{"compound": "BaCuPS4", "space_group": "I-4, No. 82", "system": "(100)-oriented surface, 6.8 Å thick layer", "method": "PBEsol", "surface energy per unit area [J m-2]": 0.19}
{"compound": "MgSc4Al5 intermetallic", "space_group": "P4/mmm, No. 123", "system": "(101)-oriented surface, 12.5 Å thick layer", "method": "LDA", "remark": "doubtful: it includes the strain energy of another functional's geometry", "surface energy per unit area [J m-2]": 1.59}